DFT results

We ran harmonic transition-state theory on rev-vdW-DF2 on the elementary step Ru(CH2CHCHCH2)(CO)3* → Ru(CO)3* + CH2CHCHCH2* over Ru(0001) in the presence of 7.5 preadsorbed NH species per nm² (1.59 nm² cell) (remark: this method missed its lab check on clean surfaces' barriers; the layer has a lower arrangement that the search missed; no saddle, and the path may rise further; may be too fast, as any rise to the separated fragments isn't counted) and found that its log10 of the reactive uptake coefficient at 300 °C, excluding site blocking by the layer is 0.0.
We ran harmonic transition-state theory on optB88-vdW//rev-vdW-DF2 on the reaction N2H4* → NH2NH* + H* on Ir(211) precovered with 9.1 NH per nm² (1.09 nm² cell) (remark: the same calculation in rev-vdW-DF2 missed its lab check on clean surfaces' barriers; the layer rearranges into a higher form than its reference, and a lower one may exist; any barrier to entering the layer is left out) and found that its log10 of the reactive uptake coefficient at 300 °C, excluding site blocking by the layer is -3.2.